## YBrCl2 (P1)
r²SCAN+D3(BJ) results
cell volume per atom: 32.0 A^3/atom

## MgY2Au (P4/mmm)
DFT (LDA) results
E_form: -0.51 eV per atom

## ordered Mg0.2Cd0.8O (I4/m)
DFT-PBEsol results
density of states within about 0.2 eV of the Fermi energy: 0.128 states/eV per atom

## Zr6Cr3Ir2Au (Cmmm)
DFT-PBEsol results
bulk elastic modulus: 166 GPa

## Rb2NbSeBr3Cl2 (Fmm2)
PET-MAD-S 1.6 (machine-learned potential) results
E_form: -1.66 eV per atom

## SeO2 (P212121)
DFT-PBEsol results
isotropic shear modulus μ (Hill approximation): 20.34 GPa
isotropic Young's modulus in the Voigt–Reuss–Hill (VRH) scheme: 44.37 GPa
Poisson's ratio (Voigt–Reuss–Hill average): 0.091
aggregate compressional wave velocity VP: 3.273 km/s
transverse wave speed cT in a polycrystalline solid: 2.196 km/s
ΘD (elastic): 292.4 K

## LiIn2AsTe2 (I-4m2)
hybrid DFT (HSE06) results
computed min. direct gap: 1.347 eV

## NaInGeF6 (P312)
DFT-PBEsol results
E_form: -2.42 eV per atom

## Co2NiCdN (P4/mmm)
DFT (r2SCAN) results
lowest ω_opt(Γ) (< 0 if imaginary): 146.3 cm-1

## NbC (P-6m2)
hybrid DFT (HSE06) results
lowest ω_opt(Γ) (< 0 if imaginary): 484.8 cm-1

## TlPd5As (P4/mmm)
HSEsol results
cell volume per atom: 15.9 A^3/atom

## KMgBN2 (I-4m2)
PET-OMAD-S (machine-learned potential) results
lowest ω_opt(Γ) (< 0 if imaginary): -186.3 cm-1

## HfPdAgCd (F-43m)
LAK results
density of states within about 0.2 eV of the Fermi energy: 0.626 states/eV per atom
average vF: 4.881 10⁵ m/s

## VGaF6 (R-3), +0.75% biaxial strain in the (0001) plane
HSE12s results
cell volume per atom: 12.9 A^3/atom

## Nb3Au2 (I4/mmm), -2.4% biaxial strain in the (001) plane
mBEEF results
density of states within about 0.2 eV of the Fermi energy: 0.676 states/eV per atom
strain energy: 19.04 meV atom⁻¹
avg. in-plane stress (+ = tension): -7.075 GPa

## HfNbC2 (R3m), on the lattice of TiNbC2
PET-OMat-S (machine-learned potential) results
remark: without LO-TO splitting
maximum zone-center phonon frequency (no LO-TO splitting): 748 cm-1